[DD-r2SCAN + one-dimensional multiphonon theory with HSE06 coupling] wurtzite ZnO in P6₃mc, no. 186, rhenium substituting for zinc (Re_Zn), spin-polarized, total moment 1 μB at charge state +4 and 2 μB at charge state +3 (remark: an unsure charge correction; the carrier changes its orbital on the way; from an extrapolated curve; other routes probably dominate; such values missed their lab check badly, and real capture can be far faster): direct multiphonon capture cross-section at 300 K (electron capture at charge +4) = 2.2e-24 cm²
[DFT-r2SCAN] a-InGaO (In:Ga = 1:2), In atom (bonded to 6 O; 2.64 Å from the defect) at interstitial H (charge -1; as a hydroxyl; nearest metals In at 2.5 Å, In at 2.5 Å, Ga at 2.5 Å, Ga at 2.6 Å and In at 2.6 Å) (remark: not checked against measurements; a learned potential made the glass; metals trap two of the electrons, and in HSE06 such forms are almost never as stable as charge +1; without the cell's charged background, about 0.2 eV higher per unit of positive charge; with the core hole its sign may differ): initial-state In 1s binding-energy shift (relative to its element's mean in the defect-free film) = -0.51 eV, initial-state In 1s binding-energy shift (relative to the same atom without the defect) = 0.08 eV
[HSE06-D3(BJ)//r2SCAN+rVV10] MgF2(110), ligand transfer F* + SiBr4 → Br* + SiFBr3, which hands Br to a top Mg atom (originally bonded to 5 F), 1.58 nm² cell (remark: not checked against measurements; the ligand ends on another atom): reaction energy (from the separated reactants to the separated products) = -0.19 eV, desorption energy of the gaseous product = 0.56 eV
[DFT-HSE06] HfSiO₄ in I4₁/amd, no. 141, nitrogen-yttrium pair (N_O–Y_Hf), most stable geometry for each charge state (remark: the pair may not be bound; not checked against measurements): change in formation energy at a hydrostatic volume change of -1.5% (charge -2, Fermi level at the valence band top) = 282 meV, change in formation energy at a hydrostatic volume change of +1.5% (charge -2, Fermi level at the valence band top) = -286 meV, change in formation energy at -2% biaxial strain in the (001) plane (charge -2, Fermi level at the valence band top) = 456 meV, change in formation energy at +2% biaxial strain in the (001) plane (charge -2, Fermi level at the valence band top) = -450 meV, change in formation energy at -1% strain under uniaxial stress along [100] in the most favourable orientation (charge -2, Fermi level at the valence band top) = 98 meV, change in formation energy at +1% strain under uniaxial stress along [100] in the most favourable orientation (charge -2, Fermi level at the valence band top) = -115 meV
[r2SCAN on HSE06 geometries] rutile GeO2 in P42/mnm, As on Ge's site, charge 0, spin 1/2, about D2h symmetry, nucleus: Ge with 6 O at 1.88 to 1.91 Å, 3.45 Å from the atom with the most spin, mean of 4 alike (remark: this charge is never the stable one): quadrupole coupling eQVzz/h of ⁷³Ge = 15.8 MHz, net spin on the atom (in its Voronoi cell) = 0.006 electrons
[HSE06 on r2SCAN geometries] a-GaZnO (Ga:Zn = 1:1), O atom (bonded to 2 Ga and 2 Zn at 1.81 to 2.48 Å), defect-free quenched configuration #7 (remark: such values missed their lab check; a learned potential made the glass): quadrupole coupling C_Q of ¹⁷O = 4.46 MHz
[r2SCAN on HSE06 geometries] wurtzite GaN in P6₃mc, no. 186, magnesium-phosphorus pair (Mg_Ga–P_N), charge 0, spin 1/2, about C3v symmetry, nucleus: Ga with 4 N at 1.94 to 1.95 Å, 4.6 Å from the atom with the most spin, mean of 6 alike (remark: the isotropic part lacks core polarization; in a test radical the isotropic part was over 25% off the all-electron value): isotropic ⁶⁹Ga hyperfine coupling a = -8.72 MHz, axial ⁶⁹Ga hyperfine coupling b (A∥ = a + 2b) = 0.88 MHz
[DFT-r2SCAN] Ir atom inserted into amorphous Y₂Si₂O₇, net charge +2, mean of per-cell minimum-energy sites (remark: this method missed its lab check; a learned potential made the glass): distance from Ir to its nearest atom = 1.94 Å
[rev-vdW-DF2] CH₂NH adsorbed on the Al/Cu-terminated (101) surface of θ-CuAl₂ (remark: this method missed its lab check): adsorption energy (negative if bound) = -1.67 eV, formation energy (against CH4(g), NH3(g) and H2(g)) = 0.74 eV
[DFT-r2SCAN] zinc-blende GaAs in F-43m, no. 216, copper-nitrogen pair (Cu_Ga–N_As), most stable geometry for each charge state: lowest principal value of the elastic dipole (positive if it expands the crystal) (charge -1, Fermi level at the valence band top) = -19.7 eV, middle principal value of the elastic dipole (positive if it expands the crystal) (charge -1, Fermi level at the valence band top) = -14.5 eV, highest principal value of the elastic dipole (positive if it expands the crystal) (charge -1, Fermi level at the valence band top) = -12.0 eV
[r2SCAN+rVV10] bare NiSi (010) substrate (Pnma axes, b < a, c), surface Ni atom (bonded to 4 Si, and to Hf of the adsorbate; 0.1 Å below the adsorbate-free surface's top heavy atom) beside intact adsorbed Hf(NMe2)4, adsorbed at a surface density of 0.44 × 10¹⁴ per cm² (remark: the thin slab distorts; the surface is metastable, as it has a lower form; partly dissociated, with a bond stretched by over 18%): shortest bond length Ni-Si = 2.21 Å, longest bond length Ni-Si = 2.34 Å, bond length Ni-Hf (to the adsorbate) = 2.99 Å
[rev-vdW-DF2//r2SCAN+rVV10] sixfold-coordinated site on the α-AlF₃ (01-12) surface, reaction Al(CH3CN)* + CH3CN(g) → Al(CH3CN)2* at a top Al atom (originally bonded to 6 F), 1.92 nm² slab cell (remark: not checked against measurements; a state may be metastable): reaction energy of the ligand's uptake = 0.14 eV
[DD-PBE0 on HSE06 geometries] diamond cubic Si in Fd-3m, N on Si's site next to S on Si's site, charge 0, spin 1/2, about C3v symmetry, nucleus: S with 3 Si at 2.31 Å, part of the defect, 2.31 Å from the atom with the most spin (remark: the cell is far too small for this state; sensitive to the k-mesh): quadrupole coupling eQVzz/h of ³³S = 24.9 MHz, net spin on the atom (in its Voronoi cell) = 0.028 electrons
[ωB97M-V/C-PCM//B3LYP-D4] aqueous cleavage of the Si-O bond of Si(OH)3-OAs(OH)2 (a cluster model of arsenic-doped oxide) by water (helped by NH3), associative pathway, 3 additional explicit waters, etchant concentration 1 mol/L (remark: this method missed its lab check): Gibbs energy barrier at 25 °C (largest rise from the reactants or any minimum reached first) = 53.7 kJ/mol, log10 of the Eyring rate per bond in s⁻¹ (25 °C, 1 mol/L of etchant) = 3.4
[RPBE] a single W adatom at a close-packed step of Rh(100) (remark: the same calculation in r2SCAN+rVV10 missed its lab check on barriers; the adatom is metastable, as it's lower once it enters or rearranges the surface): hopping barrier on the upper terrace = 1.584 eV, hopping barrier along the step's foot = 0.974 eV, barrier for descending the step by a hop, from its upper edge = 1.992 eV, Ehrlich-Schwoebel barrier by a hop (descent saddle less terrace saddle) = 0.735 eV, barrier for descending the step by exchange, from its upper edge = 0.342 eV, Ehrlich-Schwoebel barrier by exchange (descent saddle less terrace saddle) = -0.915 eV
[optB88-vdW//rev-vdW-DF2] reaction HCl* → Cl* + H* on Ru/Si-terminated CsCl-type RuSi(110) precovered with 3.1 Cl per nm², slab cell with a surface area of 0.97 nm² (remark: the same calculation in rev-vdW-DF2 missed its lab check on clean surfaces' barriers): reverse activation barrier from the separately adsorbed products = 0.97 eV, energy of the transition state less that on the clean surface, both relative to the gas = 0.00 eV